## Al2B2N2AsP (space group P-6m2)
PBE+D3(BJ) results
softest optical mode frequency at q = 0 (negative if unstable): -102.3 1/cm

## HfZr4N5 (space group I4/m)
PET-OMat-S (machine-learned potential) results
softest optical mode frequency at q = 0 (negative if unstable): 126.8 1/cm

## L10 MnGa (space group P4/mmm)
DFT-PBEsol results
softest optical mode frequency at q = 0 (negative if unstable): 195.4 1/cm

## Na3As-type Rb3As (space group P63/mmc)
MACE-MPA-0 (machine-learned potential) results
softest optical mode frequency at q = 0 (negative if unstable): 35.12 1/cm

## MoWS2Se2 (space group #156), +1.5% biaxial strain in the (0001) plane
GFN1-xTB (tight binding) results
softest optical mode frequency at q = 0 (negative if unstable): 19.87 1/cm

## Ni2YP2 (space group #139)
PET-OMat-S (machine-learned potential) results
softest optical mode frequency at q = 0 (negative if unstable): 131.3 1/cm

## WHfN2 (space group #174)
PET-MAD-S 1.6 (machine-learned potential) results
softest optical mode frequency at q = 0 (negative if unstable): 143.3 1/cm

## Ge3Si (space group P3m1)
PET-OMAD-S (machine-learned potential) results
softest optical mode frequency at q = 0 (negative if unstable): 64.73 1/cm

## Mo4S4SeTe3 (space group Pm)
PET-OMat-S+D3(BJ) (machine-learned potential) results
softest optical mode frequency at q = 0 (negative if unstable): 19.00 1/cm

## InYB2N4 (space group #8)
MACE-MPA-0 (machine-learned potential) results
softest optical mode frequency at q = 0 (negative if unstable): 60.77 1/cm

## GeSiO4 (space group #65), +0.8% biaxial strain in the (001) plane
DFT-PBEsol results
softest optical mode frequency at q = 0 (negative if unstable): 184.2 1/cm
⟨ε∞⟩: 3.905

## Ni4Pd2Pt3Fe3 (space group #25)
PET-OMat-S (machine-learned potential) results
softest optical mode frequency at q = 0 (negative if unstable): 72.57 1/cm

## Pd3Pt2Mn5 (space group #10)
SevenNet-0 (machine-learned potential) results
softest optical mode frequency at q = 0 (negative if unstable): 56.58 1/cm

## CoNa5SO2 (space group #123), -1.5% biaxial strain in the (001) plane, other dimensions held
DFT-PBE results
softest optical mode frequency at q = 0 (negative if unstable): 81.66 1/cm

## Al2YLaO6 (space group #121)
DFT-PBEsol results
softest optical mode frequency at q = 0 (negative if unstable): -123.7 1/cm

## GaTlSeTe (space group #187)
PET-MAD-S 1.6+D3(BJ) (machine-learned potential) results
softest optical mode frequency at q = 0 (negative if unstable): 15.56 1/cm

## SnGe3Si2N8 (space group Pm)
PET-OMAD-S (machine-learned potential) results
softest optical mode frequency at q = 0 (negative if unstable): 93.36 1/cm

## Hf5CO4 (space group #166)
MACE-MPA-0 (machine-learned potential) results
softest optical mode frequency at q = 0 (negative if unstable): 52.97 1/cm

## HgPbSeTe (space group #160)
DFT-PBEsol results
softest optical mode frequency at q = 0 (negative if unstable): 53.07 1/cm

## Al7Co4Rh (space group #47)
SevenNet-l3i5 (machine-learned potential) results
softest optical mode frequency at q = 0 (negative if unstable): -38.88 1/cm

## Al3ScZn2O8 (space group #8)
SevenNet-l3i5 (machine-learned potential) results
softest optical mode frequency at q = 0 (negative if unstable): 107.0 1/cm

## GaScN2 (space group #123)
DFT-PBEsol results
softest optical mode frequency at q = 0 (negative if unstable): 103.5 1/cm

## Ti2CaBaO6 (space group #121)
rigid-ion Morse (force field) results
remark: doubtful
softest optical mode frequency at q = 0 (negative if unstable): 45.56 1/cm

## Y2ScLaO6 (space group #146)
DFT-PBE results
softest optical mode frequency at q = 0 (negative if unstable): 119.6 1/cm
⟨ε∞⟩: 4.428
long-wavelength index of refraction (isotropic average): 2.104
signed birefringence (nε − nω): -0.066

## rhombohedral potassium niobate
PET-OMAD-S (machine-learned potential) results
softest optical mode frequency at q = 0 (negative if unstable): 174.5 1/cm

## rutile tin dioxide (space group #136)
PET-OMat-S (machine-learned potential) results
softest optical mode frequency at q = 0 (negative if unstable): 26.06 1/cm

## CoVSi (space group #216), +3% biaxial strain in the (001) plane
DFT-r2SCAN results
softest optical mode frequency at q = 0 (negative if unstable): 271.0 1/cm

## AlGaNP (space group #156), +2% uniaxial strain along [0001]
DFT (LDA) results
softest optical mode frequency at q = 0 (negative if unstable): 123.0 1/cm

## YScN2 (space group #156)
DFT-PBEsol results
softest optical mode frequency at q = 0 (negative if unstable): 225.4 1/cm
⟨ε∞⟩: 7.230
long-wavelength index of refraction (isotropic average): 2.689

## Li3NaH8N4 (space group #5), at 1.5 GPa
PET-MAD-S 1.6+D3(BJ) (machine-learned potential) results
softest optical mode frequency at q = 0 (negative if unstable): -84.95 1/cm

## Zn2SeTe (space group #156)
PBE+D3+U results
softest optical mode frequency at q = 0 (negative if unstable): 41.29 1/cm

## BiTiBaNaO6 (space group #216)
DFT-PBE results
softest optical mode frequency at q = 0 (negative if unstable): -104.4 1/cm